{"formula": "Cs2AuSb", "sg": "Cmcm", "case": "neutral missing antimony atom, 32-site supercell", "xc": "DFT (LDA)", "remark": "doubtful", "net spin magnetic moment per cell [Bohr magnetons]": 0.000, "highest spin magnetic moment among all atomic sites [Bohr magnetons]": 0.000}
{"formula": "Ir3Ni5Si8", "sg": "Cm", "case": "palladium replacing iridium (6-fold site), substitution level 1/6", "xc": "DFT-r2SCAN", "substitution energy [eV]": 0.70}
{"formula": "Ba4SnP", "sg": "P4/mmm", "case": "(101) surface, 18.2 Å film", "xc": "DFT-PBEsol", "workfunction [eV]": 1.81}
{"formula": "ordered Sr0.25Ca0.75Ag2Al2", "sg": "I4mm", "xc": "DFT-PBEsol", "mean density of states in a window of roughly ±0.4 eV centred on EF [states/eV per atom]": 0.497, "alloy formation enthalpy from the P4/nmm parent compounds SrAg2Al2 and CaAg2Al2 [meV per atom]": 0.648}
{"formula": "Ba2LaPd4Sn3", "sg": "P-4m2", "case": "neutral missing palladium atom (site 3 of 3), 30-site supercell", "xc": "DFT-r2SCAN", "average displacement of first-nearest-neighbor atoms away from the defect site [Å]": 0.008, "max. displacement of host atoms [Å]": 0.118}
{"formula": "W2B", "sg": "I4/mcm", "case": "As substituting for W, 1 in 16", "xc": "DFT-r2SCAN", "unit-cell parameter a [Å]": 5.590, "unit cell dimension c [Å]": 4.708, "avg. dopant–NN distance (15 neighbors) [Å]": 2.784, "ΔV/V (per-atom volumes) [%]": -0.057}
{"formula": "SnPt11Al4", "sg": "Pm", "case": "close pair", "xc": "DFT-HSE06", "remark": "doubtful: it includes the strain energy of another functional's geometry", "binding energy Eb of the defect pair (negative for attraction) [eV]": 0.872}
{"formula": "Pt3AuPd2Cu6", "sg": "I4mm", "xc": "DFT-r2SCAN", "volume per atom [Å³ per atom]": 13.6}
{"formula": "Fe3Ge", "sg": "Fm-3m", "case": "nickel replacing germanium, substitution level 1/8", "xc": "optB88-vdW", "mean density of states in a window of roughly ±0.4 eV centred on EF [states/eV per atom]": 0.996, "spin polarization ratio near the Fermi energy [%]": -24.71, "net spin magnetic moment per cell [Bohr magnetons]": 46.89, "highest spin magnetic moment among all atomic sites [Bohr magnetons]": 2.476}
{"formula": "phosphorus (P)", "sg": "Amm2", "xc": "r²SCAN+D3(BJ)", "unit-cell parameter a [Å]": 3.246, "length of lattice vector b [Å]": 9.941, "unit cell dimension c [Å]": 7.868}
{"formula": "ScSbO4", "sg": "I41md", "case": "neutral missing scandium atom, 24-site supercell", "xc": "DFT-r2SCAN", "net spin magnetic moment per cell [Bohr magnetons]": 3, "highest spin magnetic moment among all atomic sites [Bohr magnetons]": 0.705}
{"formula": "HfSnPtSe6", "sg": "Cm", "xc": "MACE-MPA-0+D3(BJ) (machine-learned potential)", "lowest zone-center optical phonon frequency (negative if imaginary) [1/cm]": 44.42}
{"formula": "HfTiMnRh", "case": "(110) film, thickness ≈ 9 Å, Re substituted for the outermost Mn", "xc": "DFT-PBEsol", "mean density of states in a window of roughly ±0.2 eV centred on EF [states/eV per atom]": 0.766}
{"formula": "CuIn", "sg": "P6/mmm", "case": "(10-10) surface, 10.7 Å film", "xc": "WC", "workfunction [eV]": 4.16}
{"formula": "Ba2Au4GaGe3", "sg": "P-4m2", "xc": "DFT-r2SCAN", "mean density of states in a window of roughly ±0.4 eV centred on EF [states/eV per atom]": 0.451}
{"formula": "infinite-layer CaCuO2", "case": "rhodium replacing copper, substitution level 1/8", "xc": "DFT-HSE06", "mean density of states in a window of roughly ±0.4 eV centred on EF [states/eV per atom]": 0.000, "net spin magnetic moment per cell [Bohr magnetons]": 2, "highest spin magnetic moment among all atomic sites [Bohr magnetons]": 0.738}